Simulation summary

When Sr2CaMgO4 (I-4m2) is calculated with r2SCAN+D3(BJ) (remark: doubtful: the cell and its end members may not have kept one structure), the E_mix (ref. SrCaO2 and SrMgO2, both I41/amd) is 26.53 meV per atom.